Task: estimate the PBEsol result for the titanium niobium chromium nitride TiNbCrN₃ (space group P-3m1, no. 164) (P-3m1 chemical order, 0% hetero-pairs).
Answer: ΔH_f -1.23 eV/atom

Q: What does r2SCAN give for the strontium hafnium zirconium oxide Sr₂HfZrO₆ (space group P4/mmm, no. 123)?
A: The ΔH_f is -3.58 eV/atom.

Task: estimate the MACE-MPA-0+D3(BJ) (machine-learned potential) result for the calcium yttrium gallium oxide CaYGaO₄ (space group I4mm, no. 107).
Answer: ΔH_f -2.96 eV/atom

Task: estimate the r2SCAN result for Hf₂Cr₃CN₄ (space group R-3m, no. 166).
Answer: ΔH_f -1.07 eV/atom

Task: estimate the PET-OMAD-S (machine-learned potential) result for the tantalum hafnium nitride TaHfN₂ (space group Imm2, no. 44).
Answer: ΔH_f -1.47 eV/atom

As measured, GeO2 (hexagonal, P3121) has a formation enthalpy of -557.82 kJ/mol (298 K).
Q: What does SevenNet-l3i5+D3(BJ) (machine-learned potential) give for GeO2 (space group I41/amd)?
A: The ΔH_f is -1.62 eV/atom.

Q: What does SCAN give for CdAl₄As₄S (space group R3m, no. 160) (remark: doubtful: it includes the strain energy of another functional's geometry)?
A: The ΔH_f is -0.65 eV/atom.

Task: estimate the PBE+SOC result for Pb₂Hg₂SSe₃ (space group Pm, no. 6) (remark: doubtful: it includes the strain energy of another functional's geometry).
Answer: ΔH_f -0.30 eV/atom

Task: estimate the PBE result for ordered BeTe₀.₂₅Se₀.₇₅ (space group P-43m, no. 215).
Answer: ΔH_f -0.66 eV/atom

Task: estimate the PBEsol result for Fe2Co3MnNi2 (space group Pmmm).
Answer: ΔH_f 0.03 eV/atom

Task: estimate the r2SCAN result for a sheet of ordered Hf₀.₅Zr₀.₅Se₂ (remark: doubtful: it includes the strain energy of another functional's geometry).
Answer: ΔH_f -1.55 eV/atom

Q: What does rev-vdW-DF2 give for TiSi5C5Sn (space group P3m1)?
A: The ΔH_f is -0.09 eV/atom.

Q: What does SevenNet-0 (machine-learned potential) give for SrSnTi2O6 (space group P4/mmm)?
A: The ΔH_f is -2.71 eV/atom.

Q: What does r2SCAN give for NiAs-type NbS (space group P63/mmc)?
A: The ΔH_f is -1.08 eV/atom.

Task: estimate the PBE result for In2B2N3P (space group Pmm2) (remark: doubtful: it includes the strain energy of another functional's geometry).
Answer: ΔH_f 0.24 eV/atom

Q: What does SevenNet-0 (machine-learned potential) give for Ag2In3 (space group C2/m)?
A: The ΔH_f is -0.01 eV/atom.

Q: What does PBEsol give for Ba₃ZnP₂O (space group P4/mmm, no. 123) (remark: doubtful: it includes the strain energy of another functional's geometry)?
A: The ΔH_f is -1.21 eV/atom.

Q: What does PBE give for PdCo₂ intermetallic (space group P6₃/mmc, no. 194)?
A: The ΔH_f is 0.20 eV/atom.

Task: estimate the PBE result for the silver vanadium phosphide Ag₃V₅P₆ (space group I-43m, no. 217).
Answer: ΔH_f 0.09 eV/atom

Task: estimate the PET-MAD-S 1.6 (machine-learned potential) result for the vanadium nitride V₄N (space group Pm-3m, no. 221).
Answer: ΔH_f -0.50 eV/atom

Q: What does r2SCAN+D3(BJ) give for the potassium gold telluride KAuTe₅ (space group Ibam, no. 72) (remark: doubtful: it includes the strain energy of another functional's geometry)?
A: The ΔH_f is -0.28 eV/atom.

Task: estimate the PBEsol result for AlBNP (space group Pmm2, no. 25).
Answer: ΔH_f -0.41 eV/atom

Task: estimate the PBE+D3(BJ) result for Al₂B₂N₃As (space group Pmm2, no. 25).
Answer: ΔH_f -0.35 eV/atom

Task: estimate the PBE result for Zr₈Al₂C₃N₃ (space group P-3m1, no. 164) (remark: doubtful).
Answer: ΔH_f -1.16 eV/atom